First-principles data

1. RhPSe (P213): r²SCAN+rVV10 formation energy from the elements -0.8 eV atom⁻¹
2. Li₂RuSbO₆ (Pnn2, no. 34): r2SCAN meta-GGA current spin polarization along the optimal direction 0.0 %, largest altermagnetic splitting between spin-up and spin-down bands 0.00 eV, average AM spin splitting 0.000 eV, energy gain of the most stable altermagnetic configuration over the lowest non-altermagnetic one -24.7 meV per magnetic atom
3. CsKAu₂Cl₆ (I4̄m2, no. 119): r²SCAN+rVV10 formation energy from the elements -1.3 eV atom⁻¹
4. AgBi2SbO6 (R3): DD-r²SCANH with spin-orbit coupling calculated band-gap energy 3.7 eV